First-principles data

We ran r2SCAN on TlTa3 (space group P4/mmm, no. 123) (P = 3 GPa) and found that its change in volume is -1.710 %.
When Hg3Cd3Se2S4 (space group Cm, no. 8) is calculated with r2SCAN, the lowest optical phonon at the zone centre (negative if imaginary) is 23.24 cm⁻¹.
When Au2Pd3Zr (space group Cmmm, no. 65) (ε_biax = +2% in the (001) plane, all other strains zero) is calculated with r2SCAN, the mean distance to the nearest neighbour is 2.841 Å, the shortest distance from Pd to its first shell of neighbours is 2.834 Å and the longest distance from Pd to its first shell of neighbours is 3.048 Å.
When CuLi4NI2 (space group Immm, no. 71) is calculated with PBEsol, the volume is 19 Å³ per atom.